Calculations on an O atom (neighbours In at 2.07 Å (which has 6 O), In at 2.07 Å (5 O), In at 2.11 Å (6 O)) in amorphous indium-gallium oxide (3:1 In:Ga) (quenched sample no. 4, free of defects, convolved with a 1 eV broadening function, energies calibrated on the observed peak of ZnO) with LAK with a full core hole on r²SCAN geometries (remark: such values missed their lab check; a learned potential made the glass) yield an E_onset (O K-edge, σ = 0.25 Mb) of 531.55 eV, a normalized first moment of the O K-edge XAS spectrum over 528–548 eV of 538.24 eV, a position of the 1st of 2 absorption peaks at the O K edge of 533.5 eV and an energy of the 2nd of 2 peaks in the O K-edge XANES of 538.4 eV.
With rev-vdW-DF2//r²SCAN+rVV10, we obtain for trisilylamine adsorbed on amorphous InGaZnO4 with 6.9 OH per nm² (molecular adsorption, coverage 0.86 nm⁻²) (remark: not checked against measurements; one small patch, and a learned potential made the glass; the surface is metastable, as it has a lower form; at best metastable, as a reacted form is lower in r2SCAN+rVV10) an E_ads (negative for stable adsorption) of -0.66 eV.
Calculations on interstitial H in alpha-Al2O3 [R-3c] (net spin 1 μB at charge 0 and 0 μB at charge -1) with r²SCAN (remark: one charge is never the lowest (negative U); such values missed their lab check) yield a free-to-bound emission linewidth at 0 K (hole capture in charge state -1) of 0.85 eV.
With transition-state theory on r²SCAN+rVV10, we obtain for the reaction O-H* + Hf(MeCp)2Me2 → O-Hf(MeCp)2Me* + CH4 (Hf(MeCp)2Me2 = dimethylbis(methylcyclopentadienyl)hafnium) on amorphous HfO2 with 6.7 OH per nm² (1.19 nm² cell, gas at 10 Pa) (remark: this method missed its lab check on sticking probabilities; a higher saddle may lie on the way; an approximate top, which may be no true saddle; one patch of a glass that a learned potential made) a decadic logarithm of the reverse reaction rate constant, k in s⁻¹, at 250 °C of -10.8 and a log10 of the reaction probability per surface collision at 250 °C of -2.5.